Computed values

InGaAsP (space group R3m) by mBEEF (remark: doubtful: it includes the strain energy of another functional's geometry) -> mixing enthalpy with respect to R-3m InGaP2 and R-3m InGaAs2 16.26 meV atom⁻¹
In2Ga2AsP3 (space group R3m) by HSE -> mixing enthalpy with respect to R-3m InGaP2 and R-3m InGaAs2 1.422 meV atom⁻¹